Task: estimate the PBEsol result for gadolinium incorporated on the indium sublattice in hexagonal InGaO₃ (1 in 6).
Answer: cell spin magnetic moment 7 μB and maximum site-projected spin moment 6.785 μB

Task: estimate the r²SCAN+SOC result for zirconium incorporated on the hafnium sublattice (next to 6 N) in trigonal Hf₂VCN₂ (P3m1, #156) (1 in 8) (remark: doubtful: the cells may differ in a second way, such as a distortion that only some of them made, so their differences needn't come from the stated change).
Answer: substitutional energy 0.03 eV

Q: What does OFR2 give for rhombohedral CsRb₂Au₃As₂ (R3̄m, #166)?
A: The electron band mass is 0.29 m_e.

Q: What does HSE06 give for copper incorporated on the nickel sublattice in hexagonal VNiP (P6̄2m, #189) (1 in 9)?
A: The substitutional energy is 1.27 eV.

Q: What does HSE12s+SOC give for a freestanding sheet of monoclinic AgBrCl (P2₁/m, #11) (1 layer)?
A: The work function is 7.11 eV.

Task: estimate the r²SCAN+SOC result for tetragonal RuRh₄Pt₄(100) (I4/mmm, #139) (16.3 Å film).
Answer: DOS near EF (about ±0.2 eV) 1.417 states/eV per atom

Task: estimate the rVV10 result for a freestanding sheet of monoclinic BiSb₃S₃Te₃ (Pm, #6) (2 layers).
Answer: theoretical Eg^dir 0.456 eV

Q: What does HSE06 give for tetragonal Sb₂Ga₂O₄SeS (I4mm, #107)?
A: The volume per atom is 15.9 Å³ per atom.

Task: estimate the OFR2 result for tetragonal Ta₃Au₂ (I4/mmm, #139) (remark: doubtful: it includes the strain energy of another functional's geometry).
Answer: formation enthalpy -0.16 eV/atom

Task: estimate the HSEsol result for a (100) thin film of NiHfAs₂ (about 10 Å thick (on the ordered crystal's own axes), with P for the outermost As).
Answer: DOS near EF (about ±0.2 eV) 0.426 states/eV per atom

Q: What does LDA give for neutral hydrogen in an interstitial position in orthorhombic ordered Hf₀.₅Zr₀.₅OSe (Pmm2, #25) (24-atom cell, from the pure elements) (remark: doubtful: it includes the strain energy of another functional's geometry)?
A: The energy of formation is -0.59 eV.

Q: What does r²SCAN+SOC give for Nb substituting for Mo (site 2 of 4) in Ta2Mo3 (P4/mmm) (16.7% Nb)?
A: The DOS near EF (about ±0.4 eV) is 0.730 states/eV per atom.

Task: estimate the PBEsol result for Zr substituting for V in V2CrB6 (P6/mmm) (1 in 12) (remark: doubtful).
Answer: cell spin magnetic moment 5.694 μB

Task: estimate the r2SCAN result for the (010) surface plane of orthorhombic barium zinc oxide (BaZnO₂) (Pna2₁, #33) (11.0 Å film).
Answer: electron affinity χ 1.22 eV

Task: estimate the GAM result for boron incorporated on the carbon sublattice (4-fold site) in monoclinic ordered Sn₀.₅Si₃.₅Ge₃C (Cm, #8) (1 in 6).
Answer: substitutional energy -0.61 eV

Task: estimate the HSE06 result for Co substituting for Cu in Mn2Pd5Cu (I4/mmm) (1 in 4).
Answer: DOS near EF (about ±0.4 eV) 0.352 states/eV per atom, near-EF spin polarization -18.12 %, cell spin magnetic moment 40.88 μB and maximum site-projected spin moment 4.476 μB

Q: What does PBEsol give for triclinic HfZr₂Fe₄Co₅ (P1, #1)?
A: The DOS near EF (about ±0.4 eV) is 1.189 states/eV per atom, the near-EF spin polarization is -25.55 %, the maximum site-projected spin moment is 2.008 μB and the mixing enthalpy with respect to R3̄m HfZr₂Co₉ and R3̄m HfZr₂Fe₉ is 1.067 meV/atom.

Q: What does r²SCAN+rVV10 give for hexagonal TaRh₃(101̄0) (P6₃/mmc, #194) (9.5 Å film)?
A: The work function is 4.52 eV.

Task: estimate the SevenNet-l3i5+D3(BJ) (machine-learned potential) result for a neutral calcium-site vacancy in tetragonal Ba₂Ca₂As₂O (I4/mmm, #139) (35-atom cell, from the pure elements).
Answer: energy of formation 2.99 eV

Task: estimate the r²SCAN+rVV10 result for Ni substituting for Cr in Cr3Ge (Pm-3n) (1 in 24).
Answer: DOS near EF (about ±0.4 eV) 0.784 states/eV per atom

Q: What does mBEEF give for monoclinic Ti₂Se₃ (P2₁/m, #11) (remark: doubtful: the average over energy may be far from the value at the Fermi level itself, and can even change the other way)?
A: The DOS near EF (about ±0.4 eV) is 0.610 states/eV per atom.

Task: estimate the r2SCAN result for tungsten incorporated on the zirconium sublattice in tetragonal dizirconium silicide (Zr₂Si) (I4/mcm, #140) (1 in 16).
Answer: a-axis length 6.563 Å, c-axis lattice parameter 5.287 Å, average bond length at the dopant site (15 nearest neighbors) 3.154 Å and change in average atomic volume -2.206 %

Q: What does PBEsol give for a neutral copper-site vacancy (next to 9 Cu and 3 Ge) in rhombohedral Cu₅Ge (R32, #155) (24-atom cell)?
A: The DOS near EF (about ±0.4 eV) is 0.286 states/eV per atom.

Task: estimate the HISS result for Mg2Cd3Se3Te2 (R3m).
Answer: theoretical Eg^dir 1.547 eV and mh* (harmonic average over directions) 0.370 m_e

Task: estimate the rVV10 result for orthorhombic plutonium(III) iodide (PuI₃) (Cmcm, #63).
Answer: formation enthalpy -1.59 eV/atom
As measured, it has a formation enthalpy of -133 kcal/mol (298 K).

Task: estimate the vdW-DF3-opt2 result for Al3GaP2As2 (I4/mmm).
Answer: volume per atom 17.6 Å³ per atom

Q: What does PBEsol give for tetragonal Ir₃Ge(101) (I4/mcm, #140) (8.8 Å film)?
A: The specific surface energy is 2.25 J m⁻².

Task: estimate the PBEsol result for tetragonal Sr₂PdAg (P4/mmm, #123).
Answer: Debye temperature derived from elastic moduli 195.7 K

Task: estimate the PET-OMat-S (machine-learned potential) result for scandium incorporated on the bismuth sublattice in rhombohedral dibismuth tritelluride (R3̄m, #166) (1 in 14) (remark: doubtful: it includes the strain energy of another functional's geometry).
Answer: substitutional energy -2.40 eV

Task: estimate the r2SCAN result for monoclinic Hf₂Nb₂CN₃(110) (P2/m, #10) (8.0 Å film).
Answer: DOS near EF (about ±0.2 eV) 0.347 states/eV per atom

Q: What does HSE06+D3(BJ) give for a freestanding sheet of monoclinic MoReS₄ (Pm, #6) (2 layers) (remark: doubtful)?
A: The ionization potential (IP) is 5.18 eV.

Q: What does LDA give for silicon incorporated on the arsenic sublattice (next to 3 Ir and 6 Zr) in trigonal ZrIrAs (P31m, #157) (1 in 9) (remark: doubtful: it includes the strain energy of another functional's geometry)?
A: The substitutional energy is -0.73 eV.